NaMgSb (space group P4/nmm) / GW (G0W0@LDA) / calculated VBM–CBM gap: 1.63 eV
FeSbI (space group Pmn21) / r2SCAN meta-GGA / calculated minimum direct band gap: 0.778 eV
Zn2SeTe (space group P3m1), -0.75% isotropic strain within the (11-20) plane / DFT (PBE) (remark: without LO-TO splitting) / maximum zone-center phonon frequency (no LO-TO splitting): 202 cm-1
ZrGeSi (space group P2), at a pressure of 8 GPa / RPBE / DOS near E_F (about ±0.4 eV): 0.332 states/eV per atom
NbMo2 (space group P-3m1) / revPBE / mean atomic volume: 17.2 Å^3/atom
Y2ScInN4 (space group I-4m2), +1.5% biaxial strain in the (001) plane / DFT (PBE) / average electron effective mass: 0.34 m₀
Sc3CoGe3 (space group Pnma) / DFT (PBE) / lattice constant a: 11.89 Å / lattice parameter b: 4.046 Å / c-axis length: 10.27 Å
Sn2Ge3Pb7 (space group P3m1) / r2SCAN meta-GGA / DOS near E_F (about ±0.4 eV): 0.292 states/eV per atom
TiAgAl2 (space group P4/mmm) / SevenNet-0 (machine-learned potential) / elastic stiffness constant C44: 29.12 GPa / ν_VRH: 0.368 / aggregate compressional wave velocity V_P: 4.813 km/s / polycrystalline shear wave velocity: 2.199 km/s / Debye temperature from elastic constants: 289.2 K
WMo3Se4Te4 (space group P3m1) / DFT-LDA / calculated minimum direct band gap: 0.872 eV
TaNbVN3 (space group Amm2) / WC / DOS near E_F (about ±0.2 eV): 0.141 states/eV per atom
InHF2 (space group P4/mmm) / DFT (PBE) / lattice constant a: 4.270 Å / c-axis length: 3.704 Å / crystallographic density D_x: 3.781 g/cm³ / mean NN distance: 1.994 Å
Sn2S3Se (space group P3m1), at a pressure of 1 GPa / PET-OMat-S+D3(BJ) (machine-learned potential) / mean atomic volume: 22.7 Å^3/atom
PtCuSn2 (space group P-3m1) / PET-OMAD-S (machine-learned potential) (remark: without LO-TO splitting) / maximum zone-center phonon frequency (no LO-TO splitting): 229 cm-1
Sr2Mg2MnF10 (space group C2/m) / r2SCAN meta-GGA / net magnetization: 0.00 Bohr magnetons per atom
Co3Ni2Cu3Al8 (space group Pmm2) / DFT-LDA / DOS near E_F (about ±0.4 eV): 0.409 states/eV per atom / spin polarization around the Fermi energy: 1.80 %
Hf2Ti2VN5 (space group R-3m), [11-20] axis strained uniaxially by -4.5% / LAK / calculated VBM–CBM gap: 0.00 eV
Fe2CoPd (space group Pmmm) / WC / net magnetization: 1.83 Bohr magnetons per atom
ilmenite TiFeO3 (space group R-3), +2.25% shear strain between [1-100] and [0001] / DFT (PBE) / net magnetization: 0.80 Bohr magnetons per atom
CaCoF4 (space group Cmmm) / DFT (PBEsol) / formation energy: -2.71 eV atom⁻¹
LaYAl2O6 (space group R32), +1.2% isotropic strain within the (0001) plane / PBE0@PBE / calculated minimum direct band gap: 7.479 eV
Fe2O3 (space group R-3c), [11-20] axis strained uniaxially by +1% / rigid-ion Morse (force field) / E(ε) − E(0): 0.851 meV atom⁻¹ / σ_uniaxial (tensile > 0): 2.888 GPa
RuCo2Ni2Si10 (space group R-3m), +1% biaxial strain in the (0001) plane / DFT (PBEsol) / mean atomic volume: 13.3 Å^3/atom
Al5PAs4 (space group R3m), +1% isotropic strain within the (0001) plane / DFT (PBEsol) (remark: without LO-TO splitting) / maximum zone-center phonon frequency (no LO-TO splitting): 430 cm-1